DFT results

- an extra Re atom in amorphous Cu50Ta50, relaxed from the largest voids, mean over sites: r2SCAN (remark: a learned potential made the glass) electrons lost by Re at the lowest-barrier hop's transition state (Bader analysis) -0.87 e, volume enclosed by the zero-flux surfaces around Re at the lowest-barrier hop's saddle point 19.4 Å3, μ(Re) at the saddle point, lowest-barrier hop 0 μB, Re nearest-neighbor distance in the transition state of the easiest hop 2.42 Å
- Ru$_2$Al$_3$ [I4/mmm, No. 139], rhenium diffusing by the vacancy mechanism, substitutional on the Al site, paired with V_Al: r2SCAN Bader atomic charge of rhenium in the transition-state configuration -0.98 e, m_Re at the TS 0 μB, saddle-point relaxation volume -6.8 Å3, minimum Re-Ru distance at the transition state 2.43 Å, minimum Re-Al distance at the transition state 2.60 Å
- Mo$_3$Al [Pm$\bar{3}$n, No. 223], rhenium-for-aluminum substitution ($\mathrm{Re_{Al}}$): r2SCAN net Bader charge of rhenium -0.86 e, Re site moment, m(Re) 0 μB, V$_{rel}$ 2.8 Å3, shortest Re-Mo interatomic distance 2.77 Å
- Ti$_2$AlC [P6$_3$/mmc, No. 194], rhenium-for-titanium substitution ($\mathrm{Re_{Ti}}$): r2SCAN net Bader charge of rhenium -0.43 e, Re site moment, m(Re) 0 μB, V$_{rel}$ -5.9 Å3, shortest Re-C interatomic distance 2.09 Å
- Re/1T-HfS$_2$ monolayer with one upper-face S monovacancy (one Re atom, no substrate), as-landed position, atom supplied from below: r²SCAN+rVV10 Re Bader charge 0.02 e, nearest-neighbor Re–S distance 2.30 Å, nearest-neighbor Re–Hf distance 2.77 Å